DFT results

According to HSE12s, tetragonal AcSBr (space group P4/nmm) has a theoretical band gap of 4.12 eV.
According to N12, MgMn3AuSn (space group R3m) (remark: not the ground state; doubtful) has a theoretical band gap of 0.00 eV.